1. Ir6Th2Y5 (space group I4/mmm, #139), (001) slab: r2SCAN meta-GGA work function 3.79 eV
2. PdPrSb (space group P63/mmc, #194), (10-12) slab: r2SCAN meta-GGA work function 3.39 eV
3. La3Pd4Sb4 (space group Immm, #71), (103) slab: r2SCAN meta-GGA work function 3.18 eV
4. BiLi2Rh (space group F-43m, #216), (210) slab: r²SCAN+rVV10 work function 3.74 eV
5. NaBa2Sc2Os6Si6 (space group I4/mmm), (001) surface: r2SCAN meta-GGA work function 2.53 eV
6. Hf2N5Sc2Zr (space group I4/mmm, #139), (001) slab: r2SCAN meta-GGA work function 1.80 eV
7. RhSn2 (space group I4/mcm), (110) surface: r2SCAN meta-GGA work function 4.40 eV
8. IrRu3Y2 (space group R-3m, #166), (01-12) slab: r2SCAN meta-GGA work function 3.74 eV